extra hydrogen atom in an interstitial position near the SiO2/SiC(1-100) boundary (4H polytype), 0.1 Å into the 4H-SiC from interface 1, bonded to 1 O at charge +1, bonded to 1 O at charge -1 / HISS (remark: one site in one model; its depth differs with its charge; the same calculation in HSE06 missed its lab check) / +1/0 CTL referenced to the 4H-SiC VBM: 2.38 eV